Calculated properties

Formula & Space group & System & Functional & Remark & Result \\
\hline
defect of charge +2 consisting of holes self-trapped as a peroxide in a loosely packed amorphous InGaZnO$_4$ network of density 5.53 g/cm³ & - & on atoms no more than a few Å from an O site at the VB top that originally had Zn–O bonds of 1.89 and 1.91 Å and one In–O bond of 2.13 Å & HSE06 (relaxed in HSE06) & a learned potential made the glass; not checked against measurements, and a related check on crystals missed; one site in one model & correlation energy U -0.04 eV \\
Mo(100) (bcc, clean flat surface) & - & simulation cell covering 159 Å² of surface & r2SCAN + Boltzmann transport & this method missed its lab check; the bare face reconstructs in this cell & diffuse scattering fraction 1 - p (0 for specular scattering) 0.631; excess resistivity × film thickness per surface, thick-film limit 8.07 μΩ cm nm; complement of the specularity parameter, 1 - p, before structural relaxation (0 for specular scattering) 0.665; surface-scattering contribution to the resistivity–thickness product per surface, thick-film limit, for fully diffuse scattering (p = 0) 12.79 μΩ cm nm \\
gallium zinc oxide (amorphous, 1 Ga per 5 Zn) & - & Zn atom (bonded to 3 O; to 4 O without the defect; 2.80 Å from the defect) at an O vacancy (charge +2; the missing O was bonded to 4 Zn; nearest metals Zn at 2.3 Å, Zn at 2.7 Å, Zn at 2.8 Å, Zn at 3.4 Å and Zn at 3.7 Å) & LAK on r2SCAN geometries & such values missed their lab check; a learned potential made the glass & ⁶⁷Zn quadrupolar coupling constant C_Q 43.7 MHz \\
Hf$_{0.25}$Zr$_{0.75}$O$_2$ (Pca2₁) doped with Ce at 3.12% of the cation sublattice & - & stress-free cell, one SQS of composition Zr$_{24}$Hf$_7$CeO$_{64}$, uniform +P to -P reversal, polar ↔ spacer layers & r2SCAN+rVV10 & - & mean displacement of the anion sublattice relative to the cation sublattice 0.569 Å; path-averaged Z* per anion -1.96 e \\
diamond (carbon) & - & substitutional Si dopant (Si$_{C}$), N$_{defect}$ = 1E+20 cm-3, zero defect charge & r2SCAN + T-matrix and Boltzmann transport & this method missed its lab check & average phonon-defect scattering rate at 4 THz due to force-constant changes only 0.065 ns⁻¹; average phonon-defect scattering rate at 6 THz due to force-constant changes only 0.34 ns⁻¹; average phonon-defect scattering rate at 8 THz due to force-constant changes only 1.2 ns⁻¹; average phonon-defect scattering rate at 12 THz due to force-constant changes only 7.3 ns⁻¹; average phonon-defect scattering rate at 16 THz due to force-constant changes only 56 ns⁻¹; average phonon-defect scattering rate at 24 THz due to force-constant changes only 66 ns⁻¹ \\
interstitial O in amorphous In-Ga-Zn-O with an In:Ga:Zn atomic ratio of 5:1:6 & - & at a site where it rests at charge 0 as a peroxide ion, with O bonded to Zn at 2.00 Å, In at 2.18 Å, and O bonded to Zn at 2.05 Å, In at 2.20 Å, In at 2.34 Å, Fermi level at the conduction band minimum, against ½O2 & r2SCAN meta-GGA & a learned potential made the glass; not checked against measurements, and a related check on crystals missed; one site in one model; includes a lasting rearrangement of the glass & E$_{form}$, charge state -2 -0.62 eV \\
free pair of neutral barium atoms & - & lowest state found, E(AB) − E(A) − E(B) & scalar-relativistic Hartree-Fock & not checked against measurements & interatomic potential energy U(r) at r = 0.8 Å 833.4 eV; interatomic potential energy U(r) at r = 0.9 Å 544.1 eV; interatomic potential energy U(r) at r = 1 Å 368.8 eV; interatomic potential energy U(r) at r = 1.1 Å 260.7 eV; interatomic potential energy U(r) at r = 1.2 Å 189.0 eV; interatomic potential energy U(r) at r = 1.3 Å 138.9 eV \\
monolayer of MoS2 & - & one impact of a neutral 5 eV Cl atom, incident along the normal, on a line that passes 1.44 Å from S at the top and 1.89 Å from S at the top, slab at 0 K, depths below the host's highest atom, negative above it & r2SCAN molecular dynamics & one trajectory, not a mean & nearest-neighbor distance of the projectile at t = 1.3 fs 3.72 Å; nearest-neighbor distance of the projectile at t = 13 fs 3.15 Å; nearest-neighbor distance of the projectile at t = 24.5 fs 2.59 Å; nearest-neighbor distance of the projectile at t = 36.6 fs 2.07 Å; nearest-neighbor distance of the projectile at t = 51 fs 1.79 Å; nearest-neighbor distance of the projectile at t = 65.5 fs 2.16 Å \\
the gas-phase reaction Si(OMe)3(dmp) → Si(OMe)3 + dmp & - & dmp: 3-dimethylaminopropyl & ωB97M-V//PBE0-D3(BJ) & not checked against measurements & bond dissociation enthalpy (BDE) at 298 K 405.8 kJ mol⁻¹; reaction free energy at 298 K and 1 bar 339 kJ mol⁻¹; reaction free energy at 500 K and 1 bar 293 kJ mol⁻¹; reaction free energy at 700 K and 1 bar 247 kJ mol⁻¹ \\
XeF$_2$ adsorbed on the hydroxylated ($\bar{1}$11) surface of monoclinic HfO$_2$ carrying 2.3 terminal OH, 2.3 bridging OH and 2.3 H$_2$O per nm² & - & coverage 0.76 per nm², reacted: split into Xe (unbound) and 2 × F (on Hf), 2 Xe-F bonds opened & r2SCAN+rVV10 & not checked against measurements; other products may be lower & reactive adsorption energy E$_{ads}$ vs. gas-phase adsorbate (more negative = stronger binding) -2.86 eV \\
borosilicate glass with a 4:15 molar ratio of boron to silicon (model composition Si$_{30}$B$_8$O$_{72}$) & - & one Ar atom & r2SCAN on r2SCAN+rVV10 geometries & not checked against measurements; the glass is a bond-switching model & overall permeation barrier along the optimal minimum-energy path (MEP) through the glass, referenced to the isolated gas species (5-cell median) 1.12 eV; median diffusion barrier over 5 cells (highest point on the lowest-barrier path through the glass, relative to the lowest-energy site) 1.19 eV \\
4H-SiC & P63mc & N on C's site next to interstitial H, 4H polytype, charge +1, spin 1/2, on the quasi-cubic site of C, about Cs symmetry, nucleus: Si with 4 C at 1.88 to 1.89 Å, 3.99 Å from the atom with the most spin & PBEsol on HSE06 geometries & this charge is never the stable one; the isotropic part lacks core polarization & A$_{iso}$(²⁹Si) -24.8 MHz; anisotropic HF interaction constant b for ²⁹Si (defined by A∥ = a + 2b) -2.53 MHz \\
amorphous In-Ga-Zn oxide (In:Ga:Zn = 1:2:1) & - & Ga atom (bonded to 4 O at 1.83 to 1.85 Å), defect-free, quenched sample 1 & LAK on r2SCAN geometries & such values missed their lab check; a learned potential made the glass & nuclear quadrupole coupling constant C_Q of ⁷¹Ga 11.0 MHz \\
NH$_3$* → NH$_2$* + H* on EtCp-precovered Ru(0001) (1.3 EtCp/nm²) & - & 1.59 nm² surface supercell & rev-vdW-DF2 & - & N-H bond length in the transition state (breaking bond) 1.55 Å; transition-state imaginary-mode wavenumber with immobile slab atoms, sign dropped 1138 cm^-1; Q$_{ads}$^TS (Bader, net) -0.27 e; zero-point vibrational energy correction to the forward reaction barrier -0.25 eV \\
indium zinc oxide (amorphous, 1 In per 3 Zn) & - & In atom (bonded to 6 O; 3.28 Å from the defect) at an O vacancy holding one H (charge +1; as H on metal; the missing O was bonded to 1 In and 3 Zn; nearest metals Zn at 1.9 Å, Zn at 1.9 Å, Zn at 2.5 Å, In at 2.7 Å and In at 3.3 Å) & HSE06 on r2SCAN geometries & such values missed their lab check, which had only other elements; a learned potential made the glass; the structure isn't a minimum in HSE06; the sign means little, as η is near 1 & QCC C_Q for In-115 165 MHz \\
gaseous Ti(NH2)2(NMe2) & - & name: diamido(dimethylamido)titanium & PBE0-D3(BJ)//ωB97X-D3(BJ) & not checked against measurements & vertical ionisation energy (VIE) 6.19 eV; IE_ad 6.04 eV \\